Calculated properties

At the PBE level, La2Y2Al2O9 in P3m1 shows a heat of formation of -2.93 eV/atom.
According to WC, Co1 Pt1 Si2 in #31 has a heat of formation of -0.64 eV/atom.
According to BLYP, ordered Sn0.25Si0.75S2 in #47 (remark: doubtful: it includes the strain energy of another functional's geometry) has a heat of formation of -0.15 eV/atom.
At the optB88-vdW level, Sr2ZrPbO6 in P4/mmm (remark: doubtful: it includes the strain energy of another functional's geometry) shows a heat of formation of -2.75 eV/atom.
At the LDA level, Cs1 La1 S6 Ti2 in #187 (remark: doubtful: it includes the strain energy of another functional's geometry) shows a heat of formation of -1.61 eV/atom.
At the r²SCAN level, Hf2ZrTiS8 in I-4 (remark: doubtful: it includes the strain energy of another functional's geometry) shows a heat of formation of -1.48 eV/atom.
At the PBE level, Co1 Pt1 Si4 in #123 shows a heat of formation of -0.46 eV/atom.
According to AM05, As1 Cr1 Ni1 in #189 (remark: doubtful: it includes the strain energy of another functional's geometry) has a heat of formation of -0.21 eV/atom.